ωB97M-V//ωB97X-D3(BJ) predicts that gaseous MoOBr (name: bromooxomolybdenum) has a contribution of molybdenum 5s atomic orbitals to the molecular orbital that loses an electron on vertical ionization of 39 %, a contribution of molybdenum 4d atomic orbitals to the molecular orbital that loses an electron on vertical ionization of 34 %, a contribution of oxygen 2p atomic orbitals to the molecular orbital that loses an electron on vertical ionization of 17 %, a weight of the vertical-ionisation hole orbital outside the span of the occupied free-atom shells of 8 % and a root-mean-square (RMS) radius of the orbital from which the electron is removed in vertical ionization of 1.6 Å.